Computed values

Ge3Ga2Te6 [R3m], +2% biaxial strain in the (0001) plane, other dimensions held; rev-vdW-DF2; density of states within about 0.4 eV of the Fermi level: 0.334 states/eV per atom; energy relative to the unstrained cell: 6.908 meV/atom; mean in-plane stress, positive in tension: 1.983 GPa
RbAu4In2 [I4/mcm], +1.6% uniaxial strain along [001], other dimensions held; r2SCAN meta-GGA; density of states within about 0.4 eV of the Fermi level: 0.350 states/eV per atom; uniaxial stress, positive in tension: 2.711 GPa
NaGe5 [P-421m], +2% uniaxial strain along [110], other dimensions held; DFT-LDA; density of states within about 0.4 eV of the Fermi level: 0.206 states/eV per atom; uniaxial stress, positive in tension: 2.641 GPa
Si2GeSn [Cm], -3.6% uniaxial strain along [100]; GGA-PBE; density of states within about 0.4 eV of the Fermi level: 0.120 states/eV per atom; energy relative to the unstrained cell: 11.49 meV/atom; uniaxial stress, positive in tension: -4.061 GPa